Calculated properties

Calculations on Y/F co-substituted polar orthorhombic HfO₂, Y at 3.12% of the cation sublattice and F at 1.56% of the anion sublattice (fully relaxed, one Hf₃₁YO₆₃F SQS, uniform switching through the tetragonal P4_2/nmc structure) with r²SCAN (remark: the same calculation in r2SCAN+rVV10 missed its lab check; real films switch at far lower fields) yield a theoretical intrinsic coercivity from the steepest slope of the polarization-reversal path, forward of 18.6 MV/cm and an E_c,int from the path's maximum slope, backward direction of 18.1 MV/cm.

Calculations on cerium-doped ZrO₂ in the polar Pca2_1 phase, Ce on 6.25% of cation sites ((111)-oriented film at -2% epitaxial strain, biaxial, one Zr₃₀Ce₂O₆₄ special quasirandom structure, uniform switching through the Pbcm phase, oxygen ions passing through the cation planes) with LDA (remark: the same calculation in r2SCAN+rVV10 missed its lab check; real films switch at far lower fields) yield a theoretical intrinsic coercivity from the steepest slope of the polarization-reversal path, forward of 15.4 MV/cm and an E_c,int from the path's maximum slope, backward direction of 14.0 MV/cm.

With r²SCAN, we obtain for the polar Pca2₁ phase of ZrO₂ with 6.25 cat.% Sc and compensating vacancies on 1.56% of O sites (zero stress, single Zr₃₀Sc₂O₆₃ SQS, homogeneous polarization switching via Pbcm, O ions crossing the cation planes) (remark: the same calculation in r2SCAN+rVV10 missed its lab check; real films switch at far lower fields) a theoretical intrinsic coercivity from the steepest slope of the polarization-reversal path, forward of 15.4 MV/cm and an E_c,int from the path's maximum slope, backward direction of 15.2 MV/cm.

Calculations on GaN (wurtzite), Y content 16.7% of cation sites (-1% biaxially strained (0001) film, disorder represented by a single Ga₄₀Y₈N₄₈ SQS, concerted polarization flip through the flat-layered hexagonal structure) with r2SCAN+rVV10 (remark: this method missed its lab check; real films switch at far lower fields) yield a theoretical intrinsic coercivity from the steepest slope of the polarization-reversal path, forward of 39.9 MV/cm and an E_c,int from the path's maximum slope, backward direction of 39.7 MV/cm.